Simulation summary

CH3C(CH)CC(CH)CH3 adsorbed on Ru(10-11)
functional: rev-vdW-DF2
shortest bond from adsorbate C to surface Ru: 2.02 Å
longest C-C bond length within the adsorbate: 1.52 Å